Calculated properties

According to optPBE-vdW, TaTiWMo5 (I4mm) has an average DOS within approximately ±0.2 eV of the Fermi level of 0.566 states/eV per atom.

According to PBEsol+SOC, CrRh4 (#87) has an average DOS within approximately ±0.2 eV of the Fermi level of 1.117 states/eV per atom, a maximum atom-resolved spin moment of 1.989 μ_B and a maximum absolute site-resolved orbital moment m_orb of 0.018 μ_B.